DFT results

crystal	case	functional	remark	energy of the 0/-1 transition level relative to the valence-band edge of Si0.75Ge0.25 [eV]	energy of the 0/-2 transition level relative to the valence-band edge of Si0.75Ge0.25 [eV]	energy of the -1/-2 transition level relative to the valence-band edge of Si0.75Ge0.25 [eV]
Ge dangling bond backed by Si_2Ge, with added F, in the interface region of SiO2 on a strain-relaxed Si0.75Ge0.25(001) substrate	0.9 Å into the Si0.75Ge0.25 from interface 1	HISS	one site in one model; one charge is only metastable; a lower structure may be missing; the passivant doesn't stay bonded at the defect; the defect moves or rebonds away from this site; the same calculation in HSE06 missed its lab check	2.03	1.88	1.72